{"compound": "InAl5N3As3", "space_group": "Cm", "system": "P substituting for As (site 2 of 3), 1 in 9", "method": "r2SCAN+D3(BJ)-ATM+SOC", "remark": "doubtful: it includes the strain energy of another functional's geometry", "substitutional energy [eV]": -0.47}
{"compound": "delafossite AgAlO2", "space_group": "R-3m", "system": "As substituting for O, 1 in 14", "method": "r2SCAN+rVV10", "M_tot per cell [μ_B]": 1, "maximum site-projected spin moment [μ_B]": 0.334}
{"compound": "monoclinic Co2Pt3Ni4", "space_group": "C2/m, monoclinic", "method": "PBEsol", "DOS within ~0.4 eV of EF [states/eV per atom]": 1.211, "spin polarization around the Fermi energy [%]": -52.58, "shear modulus (VRH average) [GPa]": 108.5, "Hill Young's modulus EH [GPa]": 283.8, "maximum site-projected spin moment [μ_B]": 1.865, "polycrystalline Poisson's ratio ν (Hill average)": 0.308}
{"compound": "MgZnSiO4", "space_group": "Pmc21", "method": "DD-r2SCANH", "calculated width of the largest electronic gap close to EF [eV]": 7.093, "calculated ε(lowest unoccupied) − ε(highest occupied) [eV]": 7.093}
{"compound": "trigonal Au7In6Sb2", "space_group": "P-3m1, trigonal", "system": "neutral oxygen in an interstitial position, 45-atom cell, from the pure elements", "method": "BEEF-vdW", "remark": "doubtful: it includes the strain energy of another functional's geometry", "ΔEf [eV]": -1.27}
{"compound": "rhombohedral In3Ga2PSb4", "space_group": "R3m, rhombohedral", "system": "bismuth replacing antimony (site 2 of 4), 1 in 16", "method": "N12", "DOS within ~0.4 eV of EF [states/eV per atom]": 0.104}
{"compound": "orthorhombic HfTi2GeO8", "space_group": "Pmm2, orthorhombic", "system": "nitrogen replacing oxygen (site 6 of 8), 1 in 32", "method": "HSE06", "calculated width of the largest electronic gap close to EF [eV]": 3.172, "calculated ε(lowest unoccupied) − ε(highest occupied) [eV]": 3.172, "M_tot per cell [μ_B]": 1, "maximum site-projected spin moment [μ_B]": 0.723}
{"compound": "Fe7Co2PtNi4", "space_group": "P2/m", "method": "r2SCAN+rVV10", "DOS within ~0.4 eV of EF [states/eV per atom]": 0.692, "spin polarization around the Fermi energy [%]": -62.42, "maximum site-projected spin moment [μ_B]": 3.115}
{"compound": "trigonal Y3Sc2InN6", "space_group": "P-3m1, trigonal", "system": "neutral vacant yttrium site (site 1 of 2), 48-atom cell", "method": "OFR2", "remark": "doubtful: the moment doesn't fit the electron count, so bands are partly filled on this k-mesh", "M_tot per cell [μ_B]": 1.956, "maximum site-projected spin moment [μ_B]": 0.219}
{"compound": "orthorhombic Hf2WTiO8(010) surface", "space_group": "Imm2, orthorhombic", "system": "10.1 Å film", "method": "r2SCAN", "remark": "doubtful", "net magnetization [μ_B/atom]": 0.11}
{"compound": "AgAlS2", "space_group": "P3m1", "system": "Bi substituting for S (4-fold site), 5.56% Bi", "method": "HSE06", "remark": "doubtful", "M_tot per cell [μ_B]": 1}
{"compound": "orthorhombic CuSbSe", "space_group": "Pnma, orthorhombic", "system": "neutral antisite antimony on the selenium sublattice, 24-atom cell, from the pure elements", "method": "mBEEF", "remark": "doubtful: it includes the strain energy of another functional's geometry", "ΔEf [eV]": 0.81}
{"compound": "InSnSb", "space_group": "P3m1", "system": "Pb substituting for In, 1 in 9", "method": "r2SCAN", "remark": "doubtful", "DOS within ~0.4 eV of EF [states/eV per atom]": 0.475}
{"compound": "tetragonal Cu5Zn2Al(100) surface", "space_group": "I4/mmm, tetragonal", "system": "3.7 Å film", "method": "HSE06", "calculated bandgap [eV]": 0.00}
{"compound": "paraelectric SbSI", "space_group": "Pnma", "system": "Cd substituting for Sb, 1 in 8", "method": "BEEF-vdW", "remark": "doubtful: it includes the strain energy of another functional's geometry", "substitutional energy [eV]": 0.73}
{"compound": "monoclinic Sn2GeZnO4", "space_group": "Pm, monoclinic", "method": "MACE-MPA-0 (machine-learned potential)", "remark": "doubtful: it includes the strain energy of another functional's geometry", "mixing energy relative to Sn3ZnO4 and Ge3ZnO4 in the Pm structure [meV atom⁻¹]": 5.579}